Computed values

[RPBE ΔSCF on r²SCAN+rVV10 geometries] clean (010)-oriented NiSi surface (Pnma convention, b shorter than a and c), surface Ni atom (bonded to 6 Si, and to Hf of the adsorbate; 1.4 Å below the adsorbate-free surface's top heavy atom; one of 2 alike) beside intact adsorbed HfI4, coverage 0.89 per nm² (remark: its lab check passed, but had no case like this; the thin slab distorts; the surface is metastable, as it has a lower form; partly dissociated, with a bond stretched by over 18%; at best metastable, as a reacted form is lower): Ni 2p3/2 relative binding energy (substrate line set to zero) = -0.40 eV